Task: estimate the LAK on r2SCAN geometries result for BAs (F-43m) at a substitutional Si doping level of 5.7×10²⁰ cm⁻³ (As-site dopant fraction x = 1.56%) (neutral dopants arranged periodically, fixed undoped r2SCAN cell, without spin-orbit interaction) (remark: the same calculation in HSE06 missed its lab check).
Answer: optical effective mass of the holes 0.345 m_e and unscreened plasma energy 1.51 eV

Q: What does HSE06 ΔSCF give for a Ga atom (bonded to 1 H at 1.88 Å and 4 N at 1.97 to 2.02 Å; bonded to the added H; 3.9 Å into the Al0.25Ga0.75N from the interface at the N face (000-1) of Al0.25Ga0.75N) at interstitial H (charge -1; 4.5 Å into the Al0.25Ga0.75N from the interface at the N face (000-1) of Al0.25Ga0.75N) in a stack of SiO2 on the polar faces of Al0.25Ga0.75N (remark: atoms' shifts narrowly missed their lab check; one small model of the interface)?
A: The core-level Ga 2p binding-energy shift (relative to the same atom without the defect) is -0.66 eV.

Task: estimate the optB86b-vdW on r2SCAN geometries result for vacancy-assisted Ga migration in tantalum mononitride (No. 189) (Ta sublattice, paired with V_Ta, rich limits at the elemental references or the onset of spontaneous vacancy formation, other compounds not considered) (remark: the same calculation in r2SCAN missed its lab check; may not be converged with the cell's size; diffusion in real samples may be far faster).
Answer: activation energy of diffusion with equilibrium vacancies (Ta-rich) 7.36 eV and activation energy of diffusion with equilibrium vacancies (N-rich) 4.68 eV

Task: estimate the r2SCAN result for heavily doped InGaZnO4 (R3m) in which 1.4×10²¹ lutetium atoms per cm³ replace 11.1% of the zinc atoms (crystal with separate Ga and Zn layers, periodically repeated neutral dopants, lattice parameters fixed at the undoped r2SCAN values) (remark: not checked against measurements).
Answer: mean linear lattice strain if the cell were freed 0.526 %, lattice strain along c if the cell were freed 0.777 %, lattice strain perpendicular to c if the cell were freed 0.400 %, linear lattice strain per dopant density 3.86 Å³ and theoretical change in the band gap from the dopants' lattice strain alone -0.067 eV

Task: estimate the r2SCAN result for an O atom (neighbours Ga at 1.94 Å (which has 4 O), Ga at 1.97 Å (5 O), Ga at 2.07 Å (5 O); 2.23 Å from the defect) at an O vacancy holding one H (charge +1; as H on metal; the missing O was bonded to 3 Ga; nearest metals Ga at 1.8 Å, Ga at 1.8 Å, Ga at 2.0 Å, Zn at 2.9 Å and Ga at 3.0 Å) in amorphous gallium zinc oxide with an atomic Ga:Zn ratio of 5:1 (remark: not checked against measurements; a learned potential made the glass; without the cell's charged background, about 0.2 eV higher per unit of positive charge; with the core hole its sign may differ).
Answer: initial-state O 1s binding-energy shift (relative to its element's mean in the defect-free film) 0.22 eV and initial-state O 1s binding-energy shift (relative to the same atom without the defect) 0.49 eV

Task: estimate the r2SCAN result for interstitial Ni in amorphous Al2SiO5 (charge state q = -1, lowest-energy site per supercell, averaged over supercells) (remark: a learned potential made the glass).
Answer: Bader charge of Ni 0.15 e and net spin moment 1 μB

Q: What does HSE06 give for a defect pair of substitutional Zr on the Si site and substitutional P on the Si site in α-quartz silicon dioxide (No. 154) (charge 0, spin 1/2, about C1 symmetry, nucleus: Si with 4 O at 1.60 to 1.63 Å, 3.0 Å from the atom with the most spin) (remark: this charge is never the stable one; the isotropic part lacks core polarization)?
A: The isotropic ²⁹Si hyperfine coupling a is -7.39 MHz and the axial ²⁹Si hyperfine coupling b (A∥ = a + 2b) is -0.64 MHz.

Q: What does harmonic transition-state theory on optB88-vdW//rev-vdW-DF2 give for the dissociation of adsorbed CH3CH(CH3)OH into adsorbed CH3CH(CH2)OH and H on Rh(111) at an EtCp precoverage of 1.9 nm⁻² (surface cell area 1.57 nm²) (remark: the same calculation in rev-vdW-DF2 missed its lab check on clean surfaces' barriers; may be too fast, as any rise to the separated fragments isn't counted)?
A: The log10 of the forward rate constant in s⁻¹ (200 °C) is 4.4, the log10 of the forward rate constant in s⁻¹ (300 °C) is 5.8 and the log10 of the forward rate constant in s⁻¹ (400 °C) is 6.8.

Task: estimate the RPBE at r2SCAN's lattice result for a defect pair of substitutional Ge on the Y site and substitutional Al on the Y site in cubic yttrium(III) oxide (No. 206) (charge -1, C1 symmetry, local vibrational mode: the 2nd highest of 3 found about its light atoms, mainly a stretch of O-Al) (remark: its lab check passed, but had no case like this).
Answer: harmonic wavenumber 638 cm-1

Task: estimate the r2SCAN+rVV10 result for the reaction O-H* + O-Zr(NMe2)3* → (O)2Zr(NMe2)2* + HNMe2 (later ligand exchange; following O-H* + Zr(NMe2)4 → O-Zr(NMe2)3* + HNMe2; the grafted Zr is bonded to two O and one OH of the surface) on a-Ta2O5 surface, OH coverage 4.7 nm⁻² (1.27 nm² surface cell) (remark: one patch of a glass that a learned potential made; the proton has already passed before the step; the saddle may be that of another motion; the starting fragment isn't quite the equation's).
Answer: Bader charge of the reacting Zr atom at the transition state 2.50 e and Bader charge of the reacting N atom at the transition state -1.05 e

Task: estimate the r2SCAN result for Zn on Sn's site next to interstitial H in rutile SnO2 (P42/mnm) (charge -1, C1 symmetry, local vibrational mode: the highest of 2, mainly a stretch of O-H) (remark: rough, as the stretch pulls hard on its neighbours).
Answer: harmonic wavenumber 3410 cm-1, harmonic wavenumber (D in place of the defect's H) 2483 cm-1 and harmonic wavenumber (¹⁸O in place of ¹⁶O at an O 0.98 Å from the defect's H) 3399 cm-1

Task: estimate the LC-ωPBE-D3(BJ)/SMD//B3LYP-D4 result for the reaction of the OH⁻ anion with Al(OH)2(H2O)–AsH2 (model compound for AlAs) that cleaves the Al–As linkage in water (3 more waters included explicitly, 1 mol dm⁻³ etchant, proceeds by hydrolysis) (remark: this method missed its lab check; in ωB97M-V/SMD it lies below a neighboring minimum, so is no barrier from that side; includes the metal's uptake of water; the metal may hold too few waters).
Answer: Gibbs energy of the second transition state relative to the separated reactants (H transfer, 25 °C) -49.4 kJ/mol

Task: estimate the LDA result for Zn-Si co-doped h-BN-like GaN (8.33% Zn, 8.33% Si of cation sites), constrained to be planar (ε_xx = ε_yy = 0% referred to the wurtzite phase's (0001) plane, one SQS realization, Ga40Zn4Si4N48) (remark: not checked against measurements).
Answer: energy relative to the wurtzite film 547.5 meV per formula unit

Task: estimate the r2SCAN+rVV10//rev-vdW-DF2 result for the reaction Ni(acac)2* → Ni(acac)* + acac* on Al/Ni-terminated NiAl(110) precovered with 21.9 Ni per nm² (1.64 nm² cell, acac: acetylacetonate) (remark: the same calculation in rev-vdW-DF2 missed its lab check on clean surfaces' barriers; may include the slab's own magnetism; the program warned about an electronic state; only an estimate, as no saddle converged).
Answer: activation barrier from the adsorbed reactant 0.37 eV

Q: What does DD-PBE0 on HSE06 geometries give for a defect pair of an O vacancy defect and substitutional Nb on the Zr site in monoclinic zirconium oxide (charge +2, spin 1/2, on the O site with 3 Zr at a mean 2.09 Å, about C1 symmetry, nucleus: Zr with 6 O at 2.04 to 2.24 Å, 3.57 Å from the atom with the most spin) (remark: hardly checked against measurements for such a metal; the isotropic part is numerically unsure by about 3 MHz; the isotropic part lacks core polarization)?
A: The isotropic ⁹¹Zr hyperfine coupling a is 8.40 MHz.

Q: What does r2SCAN give for an In atom (bonded to 5 O at 2.05 to 2.21 Å) in amorphous indium zinc oxide with an atomic In:Zn ratio of 5:1 (quenched sample no. 5, free of defects) (remark: such values missed their lab check, which had only other elements; a learned potential made the glass)?
A: The quadrupole coupling C_Q of ¹¹⁵In is -69 MHz and the field-gradient asymmetry η is 0.77.

Task: estimate the PBEsol result for Mg-Zr co-doped h-BN-like AlN (16.7% Mg, 16.7% Zr of cation sites), constrained to be planar (ε_xx = ε_yy = +3% referred to the wurtzite phase's (0001) plane, one SQS realization, Al32Mg8Zr8N48) (remark: not checked against measurements).
Answer: lattice constant a 3.348 Å and lattice constant c 4.386 Å

Task: estimate the r2SCAN result for an In atom (bonded to 7 O at 2.07 to 2.50 Å) in amorphous In-Ga-Zn oxide (In:Ga:Zn = 1:4:1) (defect-free, quenched sample 5) (remark: such values missed their lab check, which had only other elements; a learned potential made the glass).
Answer: quadrupole coupling C_Q of ¹¹⁵In 184 MHz and field-gradient asymmetry η 0.80

Task: estimate the optB88-vdW//rev-vdW-DF2 result for the reaction Ru(Me-amd)2(CO)2* → Ru(Me-amd)(CO)2* + Me-amd* on Al-terminated RuAl(100) precovered with 13.6 H per nm² (1.61 nm² cell, Me-amd: N,N'-dimethylacetamidinate) (remark: the same calculation in rev-vdW-DF2 missed its lab check on clean surfaces' barriers; the barrier may be far too high, as the path may not begin at the reactant's lowest pose; any barrier to entering the layer is left out; DFT didn't follow the whole path).
Answer: energy of the transition state relative to the gas-phase reactant -2.63 eV

Task: estimate the r2SCAN on r2SCAN+rVV10 geometries result for an O atom (bonded to C, and to Ga of the surface) of intact adsorbed hexafluoroacetylacetone (enol) on bare GaN(10-10) (coverage 1.01 per nm²) (remark: at best metastable, as a reacted form is lower).
Answer: Bader charge of O (ground state) -1.21 e, Bader charge of O (with the core hole, counting its charge) -0.72 e and adsorbate's gain of Bader electrons with the core hole (which overstates the charge transfer) 0.31

Q: What does r2SCAN+rVV10 give for one N2 molecule in amorphous As2Se3 (at one cell's bottleneck, centred 2.2 Å from the nearest atom of the undisturbed glass, closest contact N to As 2.96 Å) (remark: a learned potential made the glass; a lower path may be missing)?
A: The length of the hop over the barrier is 6.2 Å, the largest net move of an atom of the glass in the hop over the barrier is 1.5 Å, the barrier of that single hop from its shallower side (at coarser settings) is 0.52 eV and the barrier of that single hop from its deeper side (at coarser settings) is 0.67 eV.

Q: What does HSE06-D3(BJ)//r2SCAN+rVV10 give for the reaction O-H* + O-Zr(C5H5)(NMe2)2* → (O)2Zr(C5H5)(NMe2)* + HNMe2 (later ligand exchange; following O-H* + ZrCp(NMe2)3 → O-Zr(C5H5)(NMe2)2* + HNMe2; the grafted Zr is bonded to two O of the surface) on hydroxylated monoclinic HfO2(-111), with 2.3 terminal OH and 2.3 bridging OH per nm² (1.31 nm² cell) (remark: not checked against measurements)?
A: The reaction energy (to the separated products) is 1.43 eV, the reaction energy (to the separated products, at the best site found) is 0.97 eV, the reaction energy (to the adsorbed products, before desorption) is 0.87 eV and the desorption energy of the gaseous product is 0.56 eV.

Task: estimate the transition-state theory with Eckart tunneling on r2SCAN-D4//ωB97X-D3(BJ) result for RhCl(CO) + HBr → RhHBrCl(CO) (gas phase, oxidative addition) (remark: the same calculation in ωB97M-V missed its lab check on rates; needs a change of spin, so may be far slower; may be far slower at low pressure; a path in another spin may be far faster).
Answer: log10 of the rate constant in cm³ molecule⁻¹ s⁻¹ (100 °C, triplet path, high-pressure limit) -9.6, log10 of the rate constant in cm³ molecule⁻¹ s⁻¹ (200 °C, triplet path, high-pressure limit) -9.6, log10 of the rate constant in cm³ molecule⁻¹ s⁻¹ (300 °C, triplet path, high-pressure limit) -9.7 and log10 of the rate constant in cm³ molecule⁻¹ s⁻¹ (400 °C, triplet path, high-pressure limit) -9.9

Task: estimate the r2SCAN result for a defect pair of a Si vacancy defect and substitutional P on the Si site in hafnon (hafnium orthosilicate) (charge 0, C1 symmetry, atom: the defect's P, with 4 O as neighbours).
Answer: on-site force constant (stiffest axis, with all other atoms held) 74.6 eV/Å², on-site force constant (middle axis, with all other atoms held) 59.0 eV/Å² and on-site force constant (softest axis, with all other atoms held) 54.3 eV/Å²